Calculated properties

We ran HSE on Ba3Bi2TeO9 (space group P-3m1, no. 164) and found that its formation energy is -1.89 eV atom⁻¹.
Experiment gives UAs2 (P4/nmm) an ordered moment of 1.6 μB (for U, 4.2 K). When UAs2 (uranium diarsenide) (space group P4/nmm, no. 129) is calculated with r²SCAN, the largest atom-resolved magnetic moment is 1.91 Bohr magnetons, the magnetic polarization J is 0.00 T, the spin polarization ratio at the Fermi energy (absolute value) is 0.0 % and the min(E_non-FM) − EFM is -52 meV per magnetic atom.